Calculated properties

4H-SiC (P63mc), Ga on Si's site next to interstitial C, 4H polytype, charge 0, Cs symmetry; PBEsol at r²SCAN's lattice; bond length C-C (at the defect): 1.296 Å